GLLB-SC gives the tin zinc selenide Sn<sub>5</sub>ZnSe<sub>6</sub> (R3) an electron effective mass m* of 0.55 m0. mBJ predicts that alpha-SnCN<sub>2</sub>H<sub>5</sub>I<sub>3</sub> (Amm2) (+3% strain along the [010] axis, no transverse cell relaxation) has an electron effective mass m* of 0.27 m0. DFT-PBEsol predicts that HfZrS4 (P-3m1) (-4.5% uniaxial strain along [1-100], other dimensions held) has an electron effective mass m* of 0.40 m0. rev-vdW-DF2 gives ScGe<sub>2</sub>SbS<sub>5</sub> (P3m1) (remark: doubtful) an electron effective mass m* of 0.76 m0.